First-principles data

DFT (PBEsol) gives Au2PdIn (Pmmm) a lowest q = 0 optical phonon frequency ν_opt (minus sign if imaginary) of 74.66 cm-1.